Calculations on AgPtAu6 (I4/mmm) with EAM (force field) yield an elastic stiffness c44 of 47.96 GPa, a polycrystalline Poisson's ratio ν (Hill average) of 0.413, a longitudinal wave velocity of the polycrystalline aggregate of 3.348 km s⁻¹, a polycrystalline shear wave velocity of 1.290 km s⁻¹ and a Debye temperature derived from elastic moduli of 170.8 K. With PET-OMAD-S (machine-learned potential), we obtain for TiPtGe (No. 129) ((001) in-plane biaxial strain of +2.25%) an atomic volume of 18.6 Å³/atom. With GGA-PBEsol, we obtain for HfZr3Mo2Si4 (No. 38) an atomic volume of 16.6 Å³/atom. With MS-B86bl, we obtain for NiAgAl4 (No. 156) an atomic volume of 15.1 Å³/atom. With DFT-LDA, we obtain for Ca2MnO3 (No. 71) (uniaxial strain ε = +3.6% along [010]) an electron effective mass of 1.53 m₀. With PET-OMat-S (machine-learned potential), we obtain for CaAl2Te4 (I422) a Hill shear modulus of 10.81 GPa, a modulus of elasticity (Hill average) of 28.37 GPa, an elastic stiffness c11 of 29.04 GPa, an elastic stiffness c12 of 25.41 GPa, an elastic stiffness c13 of 13.14 GPa and an elastic stiffness c33 of 71.42 GPa. With SevenNet-0 (machine-learned potential), we obtain for La2YMn4Sn4 (Immm) (at 2 GPa) (remark: not the ground state) an atomic volume of 22.7 Å³/atom. Calculations on Co2Pt2Cu3 (No. 12) ((001) in-plane biaxial strain of +0.75%) with HSE yield a theoretical bandgap energy of 0.00 eV.